Q: What does TASK give for O vacancy in the vicinity of the a-InGaZnO4/a-Al2O3 interface (a-Al2O3 side, 4.3 Å from interface 1, site with 4 Al nearest neighbors) (remark: one site in one model; one charge is only metastable; the same calculation in HSE06 missed its lab check)?
A: The transition level above valence band of amorphous InGaZnO4 (+1/0) is 3.37 eV.

Task: estimate the HSE06 result for substitutional Al on the Ga site plus added F near the a-SiO2/a-InGaZnO4 heterointerface (interface model 2) (6.4 Å deep in a-InGaZnO4, measured from interface 1) (remark: one site in one model; the glass itself may hold the carrier; includes a wider rearrangement of the stack; an unsure charge correction; its depth differs with its charge; this method missed its lab check).
Answer: transition level above valence band of amorphous InGaZnO4 (+3/+2) 0.25 eV